Simulation summary

LaMnRuP2 [I-4m2, no. 119]
functional: r²SCAN
K0: 114 GPa

Cs2KFe(CN)6 [P21/c]
functional: r²SCAN
K0: 17 GPa

Ba3Cu2Al7 [R-3m, no. 166]
functional: r²SCAN
K0: 54 GPa

Ir4PdAl5 [P4/mmm, no. 123]
functional: r²SCAN
K0: 229 GPa

ScZnIn2 [P4/mmm, no. 123]
functional: r²SCAN
K0: 75 GPa

Ba2AlSn2 [Ibam]
functional: r²SCAN
K0: 30 GPa

Hf3Mo [Immm]
functional: r²SCAN
K0: 127 GPa

BiGa2RuO8 [Cmmm]
functional: r²SCAN
K0: 203 GPa